Computed values

| compound | symmetry | method | remark | result |
|---|---|---|---|---|
| xenon (Xe) | P63/mmc | r2SCAN+D3(BJ) | without LO-TO splitting | maximum zone-center phonon frequency (no LO-TO splitting) 41 1/cm |
| AlAsBN | Amm2 | vdW-DF | - | calculated min. direct gap 2.643 eV |
| BaBiO6Pd | P312 | HSE06 hybrid DFT | - | formation enthalpy -0.9 eV/atom |
| Cs2PbBr6 | Fm-3m | HSE06 hybrid DFT | - | density ρ 4.473 g cm⁻³; mean distance to the closest neighbouring atom 2.985 Å; cell parameter a 11.22 Å; ⟨d⟩ from the Pb site to its 6 NNs 2.704 Å |